DFT results

beta-silicon nitride, interstitial Rh (Rh_i), charge +2, spin 1/2, about Ci symmetry, nucleus: Rh with 6 N at 2.29 to 2.49 Å, part of the defect and with the most spin | DD-PBE0 on HSE06 geometries (remark: transition-metal guests' couplings missed their lab check; the orbital term is left out, and may be large) | isotropic ¹⁰³Rh hyperfine coupling a: 47.6 MHz | anisotropic ¹⁰³Rh hyperfine constant b (A∥ = a + 2b): -20.5 MHz
wurtzite gallium(III) nitride, Ga-site Rh (Rh_Ga), charge -1, spin 3/2, about C3v symmetry, nucleus: Rh with 4 N at 2.13 Å, part of the defect and with the most spin | PBEsol on HSE06 geometries (remark: transition-metal guests' couplings missed their lab check; the orbital term is left out, and may be large) | isotropic ¹⁰³Rh hyperfine coupling a: 23.1 MHz | anisotropic ¹⁰³Rh hyperfine constant b (A∥ = a + 2b): 0.03 MHz
HfZrO4 (HZO) [No. 7], Hf-site Rh (Rh_Hf), polar orthorhombic phase, Hf and Zr in alternate (001) planes, charge 0, spin 1/2, about C1 symmetry, nucleus: Rh with 6 O at 1.94 to 2.09 Å, part of the defect and with the most spin | DD-PBE0 on HSE06 geometries (remark: transition-metal guests' couplings missed their lab check; the orbital term is left out, and may be large) | isotropic ¹⁰³Rh hyperfine coupling a: 41.0 MHz | anisotropic ¹⁰³Rh hyperfine constant b (A∥ = a + 2b): 23.2 MHz